Computed values

Compound, Space group, System, Functional, Displacement of P from the ideal lattice site [Å]
hexagonal Ru, P6_3/mmc, "interstitial-substitutional N-P pair (P on the Ru site), 3.50 Å pair in a 96-site cell, 1 host atom common to both first shells, N–Ru coordination number 6", r2SCAN, 0.20